r2SCAN+rVV10 run on Mg3BiAs2P (Pmmm) finished: V/N = 21.9 Å3/atom
r2SCAN+rVV10 run on Pb3YbSn2S8 (P1) finished: V/N = 25.9 Å3/atom
r²SCAN run on magnesium gallium oxide (Mg2Ga2O3) (P63/mmc) finished: V/N = 12.3 Å3/atom
r2SCAN+rVV10 run on intermetallic NiAuSn2Bi4 (P21/m) finished: V/N = 27.6 Å3/atom